Simulation summary

- MgCu2Zn4 (I4/mmm): SCAN D(E) averaged from about 0.2 eV below to about 0.2 eV above EF 0.296 states/eV per atom
- rhombohedral Ca₂Mg₃Cu (#166): HSEsol D(E) averaged from about 0.2 eV below to about 0.2 eV above EF 0.601 states/eV per atom
- orthorhombic MoPd₂ (#71), constrained to the TiPd₂ lattice: SCAN+rVV10 D(E) averaged from about 0.2 eV below to about 0.2 eV above EF 0.706 states/eV per atom, mean magnitude of the group velocity on the Fermi surface 3.612 10⁵ m/s
- tetragonal SrGa₂B₂N (#139), at 5 GPa: r²SCAN+SOC D(E) averaged from about 0.2 eV below to about 0.2 eV above EF 0.186 states/eV per atom
- cubic Mo₃Cu (#223): DFT (r2SCAN) D(E) averaged from about 0.2 eV below to about 0.2 eV above EF 0.720 states/eV per atom, Hill-averaged shear modulus GH 104.1 GPa, Hill-averaged Young's modulus 274.4 GPa, elastic stiffness constant C11 468.1 GPa, elastic stiffness constant C12 142.9 GPa, elastic stiffness constant C44 76.60 GPa
- tetragonal Au₂AgZn (#123): hybrid DFT (HSE06) D(E) averaged from about 0.2 eV below to about 0.2 eV above EF 0.233 states/eV per atom, mean magnitude of the group velocity on the Fermi surface 12.89 10⁵ m/s
- tetragonal LaAgSi (#109): TASK D(E) averaged from about 0.2 eV below to about 0.2 eV above EF 0.459 states/eV per atom
- cubic NiF₃ (nickel trifluoride) (#221), constrained to the TiF₃ lattice: r²SCAN+SOC (remark: doubtful) D(E) averaged from about 0.2 eV below to about 0.2 eV above EF 1.181 states/eV per atom, largest local magnetic moment (spin contribution) 1.394 μB